Simulation summary

antipolar orthorhombic (Pbca) Hf0.5Zr0.5O2 with Mg on 3.12% of the cation sites and compensating vacancies on 1.56% of the O sites, clamped to the polar phase's (111) plane at 0% biaxial strain, in its own lowest orientation, one quasi-random Zr16Hf15MgO63 cell by r2SCAN+rVV10 => effective coordination number of O 3.4, mean bond length of O 2.139 Å
pristine (100) surface of TiN, reaction Mo(PhEt)2 → Mo(PhEt)* + PhEt* (Mo(PhEt)2 = bis(ethylbenzene)molybdenum) at a full inhibitor layer of butanethiol (bound by BuSH → C4H9S* + ½ H2; 5.6 per nm²), lateral cell area: 1.78 nm² by rev-vdW-DF2//r2SCAN+rVV10 (remark: not checked against measurements; a structure isn't fully relaxed; from a constrained structure, not a true saddle; its electronic state is in doubt; the inhibitors move aside, over an unknown barrier; the reference layer relaxed to a lower form) => activation barrier (from the adsorbed state) 10.12 eV